First-principles data

Calculations on CO2 (carbon dioxide) (space group R-3c, #167) (2 GPa) with optB88-vdW yield a calculated band gap of 6.7 eV. With vdW-DF, we obtain for Ti3CoIr2Al6 (space group Cmmm) (at 10 GPa) a calculated band gap of 0.0 eV. Calculations on Au5InP (space group P4/mmm, #123) with HSE12+SOC yield a calculated band gap of 0.0 eV. Calculations on Pt3In2Cu (space group P-3m1, #164) (cell parameters taken from Pt3Ag2Cu) with HSE06 yield a calculated band gap of 0.0 eV. With HISS, we obtain for Ta6ZnGa2Al3 (space group C2, #5) a calculated band gap of 0.0 eV. Calculations on SbRh3 (space group Pm-3m, #221) ((001) in-plane biaxial strain of -2.4%) with HISS yield a calculated band gap of 0.0 eV. With TASK, we obtain for Hf3SnO8 (space group I-42m, #121) a calculated band gap of 5.5 eV. Calculations on orthorhombic cesium lead bromide (uniaxial strain ε = +1.6% along [010]) with HSE06 yield a calculated band gap of 3.6 eV. Calculations on SrYAu2Ga2 (space group P-3m1, #164) with HSE06 yield a calculated band gap of 0.0 eV. With LAK, we obtain for Ir2Ni (space group Immm, #71) a calculated band gap of 0.0 eV. Calculations on HfSnS2Se2 (space group Cm, #8) (uniaxial strain ε = -4.5% along [001]) with sX-LDA yield a calculated band gap of 0.0 eV. Calculations on ordered Mg0.2Cd0.8S0.4Se0.6 (space group R3m, #160) (uniaxial strain ε = -3% along [0001]) with HSE06 yield a calculated band gap of 1.9 eV.